Computed values

We ran PBEsol ΔSCF on r2SCAN+rVV10 geometries on a surface Zn atom (bonded to 3 F and O, and to Cl of the adsorbate; 1.4 Å below the adsorbate-free surface's top heavy atom) beside intact adsorbed HfCl4 on fluorinated wurtzite ZnO(10$\bar{1}$0) with 11.9 F per nm² (coverage = 0.75/nm2) (remark: its lab check passed, but had no case like this; the surface is metastable, as it has a lower form; at best metastable, as a reacted form is lower; a bond of the surface opens) and found that its binding energy offset of the zinc 2p3/2 photoemission peak from the substrate's own peak is 0.38 eV.